{"formula": "one N atom on free-standing monolayer h-BN with a four-atom hole (one N and its three neighbours) whose 6 rim atoms are replaced by O", "xc": "rev-vdW-DF2 on r2SCAN+rVV10 geometries", "remark": "r2SCAN+rVV10 missed the one such barrier measured; the atom probably desorbs more easily than it passes; changing places with one of the sheet's atoms may be far easier; partly strain, at r2SCAN+rVV10's lattice constant", "penetration barrier through the sheet from the landing site [eV]": 0.54}
{"formula": "one Br atom + pristine 1L-WS₂ (1H phase, no substrate)", "xc": "RPBE-D3(0) on r2SCAN+rVV10 geometries", "remark": "r2SCAN+rVV10 missed the one such barrier measured; bonds of the sheet break open; new bonds form within the sheet; the atom probably desorbs more easily than it passes; partly strain, at r2SCAN+rVV10's lattice constant", "penetration barrier through the sheet from the landing site [eV]": 9.96}
{"formula": "V adatom on a free-standing 1T-HfSe₂ monolayer containing a single top-layer Se vacancy", "xc": "HSE06+rVV10 on r2SCAN+rVV10 geometries", "remark": "not checked against measurements; may not be converged", "activation energy for passing through the sheet from above, starting from the landing site [eV]": 2.10, "permeation barrier through the sheet from the lower side, relative to the adsorption site where the atom lands [eV]": 1.87}
{"formula": "one Cs atom on substrate-free monolayer 1H-WS₂ with a W-centred vacancy including three of its first-shell S atoms (cut from the top face)", "xc": "rev-vdW-DF2 on r2SCAN+rVV10 geometries", "remark": "not checked against measurements", "activation energy for passing through the sheet from above, starting from the landing site [eV]": 5.14, "permeation barrier through the sheet from the lower side, relative to the adsorption site where the atom lands [eV]": 5.17}
{"formula": "Cd adatom on a free-standing 1H-MoTe₂ monolayer containing a single top-layer Te vacancy", "xc": "rev-vdW-DF2 on r2SCAN+rVV10 geometries", "remark": "not checked against measurements; assumes that the spin changes freely", "activation energy for passing through the sheet from above, starting from the landing site [eV]": 3.20, "permeation barrier through the sheet from the lower side, relative to the adsorption site where the atom lands [eV]": 2.48}
{"formula": "one Na atom on free-standing graphene with a single C vacancy, at 4% biaxial tension", "xc": "HSE06+rVV10 on r2SCAN+rVV10 geometries", "remark": "not checked against measurements", "penetration barrier through the sheet from the landing site [eV]": 3.93}
{"formula": "one H atom on free-standing pristine monolayer 1H-WS2", "xc": "RPBE-D3(0) on r2SCAN+rVV10 geometries", "remark": "r2SCAN+rVV10 missed the one such barrier measured; bonds of the sheet break open; the atom probably desorbs more easily than it passes; partly strain, at r2SCAN+rVV10's lattice constant", "penetration barrier through the sheet from the landing site [eV]": 0.92}
{"formula": "one P atom + pristine 1L-WS₂ (1H phase, no substrate)", "xc": "RPBE-D3(0) on r2SCAN+rVV10 geometries", "remark": "r2SCAN+rVV10 missed the one such barrier measured; the atom probably desorbs more easily than it passes; partly strain, at r2SCAN+rVV10's lattice constant", "penetration barrier through the sheet from the landing site [eV]": 4.14}